1. IrRh2CoAl4(11-20) slab (space group No. 166), d_slab = 6.2 Å: r2SCAN largest local magnetic moment (spin contribution) 1.502 μ_B
2. In4Al3P4As3 (space group No. 8), Ge_P (site 3 of 4), 1 out of 12: PBEsol calculated largest energy gap near the Fermi level 0.576 eV, calculated energy gap between occupied and unoccupied states 0.000 eV
3. Ta3Cr(110) slab (space group No. 123), d_slab = 8.9 Å: HSE06 workfunction 4.77 eV
4. PdGaAl (space group I4mm): SevenNet-l3i5 (machine-learned potential) lowest optical phonon frequency at Γ (imaginary shown as negative) 133.4 cm^-1
5. TiPd4Al3 (space group R-3m), neutral Al-on-Ti antisite, 32-atom cell, from the pure elements: PET-OMat-S (machine-learned potential) formation energy -0.52 eV
6. IrCo4Al5(110) slab (space group No. 123), d_slab = 8.1 Å: HSE12s (remark: doubtful: it includes the strain energy of another functional's geometry) surface energy γ 2.37 J m-2
7. Sc5S7 (space group C2/m), Se substituting for S (site 4 of 4), 1 in 21: vdW-DF-cx (remark: doubtful: it includes the strain energy of another functional's geometry) substitution energy 0.73 eV
8. 2H-NbSe2 (space group P63/mmc): rVV10 density of states N(E) averaged over approximately EF ± 0.4 eV 0.753 states/eV per atom